First-principles data

MgZnO2 (Pmc2₁) with 6.25% Ce substitution for Zn (1.3×10²¹ cm⁻³), periodically doped ordered alloy, neutral impurities, r2SCAN cell parameters from before doping, excluding SOC by TASK on r2SCAN geometries (remark: the same calculation in HSE06 missed its lab check) => conductivity effective mass along a for the undoped host with rigid bands filled to the same electron concentration 0.502 m0, rigid-band electron optical mass along [010] of the dopant-free host at the same carrier concentration 0.531 m0, c-axis electron conductivity mass of the pristine host under equivalent rigid-band n-type doping 0.513 m0
β-Ga2O3 (space group C2/m) doped with 3.2×10²¹ cm⁻³ Ta (8.33% substitution on the Ga sublattice), ordered array of neutral impurities, 6 nearest-neighbor O, pure host's r2SCAN lattice, local symmetry C_s, spin-orbit coupling neglected by HSE06 on r2SCAN geometries (remark: this method missed its lab check; dopant states pin the Fermi level, so the carrier count is an estimate) => conductivity effective mass along a for the undoped host with rigid bands filled to the same electron concentration 0.517 m0, rigid-band electron optical mass along [010] of the dopant-free host at the same carrier concentration 0.490 m0, Drude optical mass along a × b for the undoped host bands rigidly filled with the same number of conduction electrons 0.490 m0